| Formula | Space group | System | Method | Remark | Result |
|---|---|---|---|---|---|
| IGZO (InGaZnO$_4$) | P2/m | gallium-vacancy pair (Ga$_{Zn}$–Vac$_{In}$), ordered cation arrangement, at the In site with 6 O nearest neighbours, mean distance 2.19 Å, net magnetization 1 μB in charge state -1 and 0 μB in charge state -2 | HSE06 | such barriers missed their lab check, and real ones can be far lower | classical capture barrier from the configuration-coordinate curves (electron capture at charge -1) 0.05 eV |
| diamond cubic silicon | Fd-3m | indium-sulfur pair (In$_{Si}$–S$_{Si}$), total spin moment of 0 μB in the +1 charge state and 1 μB in the 0 charge state | r²SCAN | from an extrapolated curve; such barriers missed their lab check, and real ones can be far lower | classical capture barrier from the configuration-coordinate curves (electron capture at charge +1) 0.11 eV |
| w-aluminum nitride | - | interstitial oxygen, total magnetic moment 1 μB for q = -1 and 0 μB for q = -2, metastable configuration at q = -2 | HISS | one charge is never the lowest (negative U); one vibration describes it poorly; such barriers missed their lab check, and real ones can be far lower | classical capture barrier from the configuration-coordinate curves (electron capture at charge -1) 0.24 eV; Marcus capture barrier (electron capture at charge -1) 0.23 eV; classical capture barrier from the configuration-coordinate curves (hole capture at charge -2) 1.82 eV; Marcus capture barrier (hole capture at charge -2) 0.38 eV |
| α-quartz silica | - | aluminum-zirconium pair (Al$_{Si}$–Zr$_{Si}$), total magnetic moment 2 μB for q = +1 and 1 μB for q = 0, metastable configuration at q = +1 | HSE06 | the same atoms are lower as another defect; from an extrapolated curve; such barriers missed their lab check, and real ones can be far lower | classical capture barrier from the configuration-coordinate curves (hole capture at charge 0) 0.22 eV; Marcus capture barrier (hole capture at charge 0) 0.23 eV |
| tetragonal STO | - | cobalt atom occupying a titanium lattice site, total spin moment of 4 μB in the -1 charge state and 3 μB in the -2 charge state | r²SCAN | the spin is unsure; a lower electronic state was found; a real capture probably passes through an excited state; depends on the cell's size; may include a distortion of the host itself; such barriers missed their lab check, and real ones can be far lower | classical capture barrier from the configuration-coordinate curves (electron capture at charge -1) 0.01 eV; Marcus capture barrier (electron capture at charge -1) 0.01 eV; Marcus capture barrier (hole capture at charge -2) 0.12 eV |
| monoclinic hafnia | - | hydrogen-oxygen pair (H$_{i}$–O$_{i}$), total magnetic moment 1 μB for q = +2 and 0 μB for q = +1, metastable configuration at q = +1 | r²SCAN | the pair isn't bound at some charges; one vibration describes it poorly; one charge is only metastable; the host also self-traps holes; from an extrapolated curve; such barriers missed their lab check, and real ones can be far lower | classical capture barrier from the configuration-coordinate curves (hole capture at charge +1) 0.30 eV; Marcus capture barrier (hole capture at charge +1) 0.22 eV |
| 4H-silicon carbide | - | aluminum-aluminum pair (Al$_{Si}$–Al$_{Si}$), h-site Si next to h-site Si, N↑ − N↓ equivalent to 1 μB with defect charge -1 and 0 μB with defect charge -2 | r²SCAN | the pair isn't bound at some charges; from an extrapolated curve; such barriers missed their lab check, and real ones can be far lower | classical capture barrier from the configuration-coordinate curves (hole capture at charge -2) 0.35 eV |
| cubic Y2O3 | Ia-3 | Bi on Y's site, on the Y site with 6 O neighbours at a mean 2.28 Å, net spin 0 μB at charge -2 and 1 μB at charge -3, in a metastable form at charge -3 | r²SCAN | one charge is never the lowest (negative U); one charge would lose its carrier to a band; such barriers missed their lab check, and real ones can be far lower | classical capture barrier from the configuration-coordinate curves (electron capture at charge -2) 0.47 eV |
| alpha-Al2O3 | R-3c | La on Al's site next to a vacancy of O, net spin 0 μB at charge +2 and 1 μB at charge +1, in a metastable form at charge +2 | HSE06 | such barriers missed their lab check, and real ones can be far lower | classical capture barrier from the configuration-coordinate curves (electron capture at charge +2) 1.49 eV; Marcus capture barrier (electron capture at charge +2) 1.35 eV; classical capture barrier from the configuration-coordinate curves (hole capture at charge +1) 1.13 eV; Marcus capture barrier (hole capture at charge +1) 1.02 eV |
| beta-gallium(III) oxide | - | aluminum-vacancy pair (Al$_{Ga}$–Vac$_{O}$), with the Ga site 6-coordinated by O (⟨d⟩ = 2.00 Å) and the O site 4-coordinated by Ga (⟨d⟩ = 2.01 Å), net spin moment 0 μ_B at q = +2, 1 μ_B at q = +1, q = +1 metastable | r²SCAN | one charge is never the lowest (negative U); it has rearranged away from the named sites; the pair isn't bound at some charges; from an extrapolated curve; such barriers missed their lab check, and real ones can be far lower | classical capture barrier from the configuration-coordinate curves (electron capture at charge +2) 0.13 eV; Marcus capture barrier (electron capture at charge +2) 0.15 eV |
| m-zirconium dioxide | - | beryllium atom occupying a zirconium lattice site, total spin moment of 1 μB in the -1 charge state and 0 μB in the -2 charge state | r²SCAN | it has rearranged away from the named sites; one charge is never the lowest (negative U); such barriers missed their lab check, and real ones can be far lower | classical capture barrier from the configuration-coordinate curves (electron capture at charge -1) 1.00 eV |
| anatase (titanium dioxide) | - | nitrogen atom occupying an oxygen lattice site, total magnetic moment 2 μB for q = +3 and 1 μB for q = +2, metastable configuration at q = +3 | r²SCAN | one charge is never the lowest (negative U); a lower electronic state was found; one vibration describes it poorly; the host also self-traps holes; from an extrapolated curve; such barriers missed their lab check, and real ones can be far lower | classical capture barrier from the configuration-coordinate curves (hole capture at charge +2) 0.12 eV; Marcus capture barrier (hole capture at charge +2) 0.11 eV |
| HfZrO4 | Pc | S on O's site, on the O site with 1 Hf + 2 Zr neighbours at a mean 2.11 Å, net spin 0 μB at charge 0 and 1 μB at charge -1, in a metastable form at charge 0 | r²SCAN | from an extrapolated curve; such barriers missed their lab check, and real ones can be far lower | classical capture barrier from the configuration-coordinate curves (electron capture at charge 0) 0.10 eV; Marcus capture barrier (electron capture at charge 0) 0.11 eV |
| wurtzite GaN | P63mc | P on N's site next to a vacancy of Ga, net spin 1 μB at charge -2 and 0 μB at charge -3 | r²SCAN | the same atoms are lower as another defect; one charge would lose its carrier to a band; such barriers missed their lab check, and real ones can be far lower | classical capture barrier from the configuration-coordinate curves (electron capture at charge -2) 0.14 eV; Marcus capture barrier (electron capture at charge -2) 0.14 eV; Marcus capture barrier (hole capture at charge -3) 2.46 eV |
| A-lanthana | - | chromium atom occupying a lanthanum lattice site, total spin moment of 1 μB in the +4 charge state and 0 μB in the +3 charge state | HSE06 | an unsure charge correction; the host also self-traps holes; such barriers missed their lab check, and real ones can be far lower | classical capture barrier from the configuration-coordinate curves (hole capture at charge +3) 0.13 eV |
| wurtzite zinc oxide | - | platinum atom occupying a zinc lattice site, total spin moment of 1 μB in the +1 charge state and 0 μB in the 0 charge state | DD-r2SCAN | the spin is unsure; such barriers missed their lab check, and real ones can be far lower | classical capture barrier from the configuration-coordinate curves (electron capture at charge +1) 0.00 eV; Marcus capture barrier (electron capture at charge +1) 0.00 eV; Marcus capture barrier (hole capture at charge 0) 0.30 eV |
| bixbyite In2O3 | Ia-3 | Ir on In's site, on the In site with 6 O neighbours at a mean 2.18 Å, net spin 3 μB at charge +3 and 2 μB at charge +2 | HSE06 | from an extrapolated curve; such barriers missed their lab check, and real ones can be far lower | classical capture barrier from the configuration-coordinate curves (electron capture at charge +3) 1.11 eV |
| rutile tin dioxide | - | technetium atom occupying a tin lattice site, total spin moment of 1 μB in the +2 charge state and 2 μB in the +1 charge state | r²SCAN | such barriers missed their lab check, and real ones can be far lower | classical capture barrier from the configuration-coordinate curves (electron capture at charge +2) 0.22 eV; Marcus capture barrier (electron capture at charge +2) 0.24 eV; classical capture barrier from the configuration-coordinate curves (hole capture at charge +1) 0.04 eV; Marcus capture barrier (hole capture at charge +1) 0.04 eV |
| periclase (magnesium oxide) | - | palladium atom occupying a magnesium lattice site, total spin moment of 1 μB in the -1 charge state and 0 μB in the -2 charge state | DD-r2SCAN | such barriers missed their lab check, and real ones can be far lower | classical capture barrier from the configuration-coordinate curves (electron capture at charge -1) 0.00 eV; Marcus capture barrier (electron capture at charge -1) 0.00 eV |
| zinc-blende GaAs | F-43m | Ga on As's site, net spin 1 μB at charge -1 and 0 μB at charge -2 | HISS | from an extrapolated curve; such barriers missed their lab check, and real ones can be far lower | classical capture barrier from the configuration-coordinate curves (hole capture at charge -2) 0.69 eV |
| disilicon dinitride oxide (Si$_2$N$_2$O) | Cmc2$_1$ | manganese atom occupying a silicon lattice site, total spin moment of 4 μB in the -1 charge state and 5 μB in the -2 charge state | HISS | such barriers missed their lab check, and real ones can be far lower | classical capture barrier from the configuration-coordinate curves (electron capture at charge -1) 1.18 eV; Marcus capture barrier (electron capture at charge -1) 1.04 eV; Marcus capture barrier (hole capture at charge -2) 1.92 eV |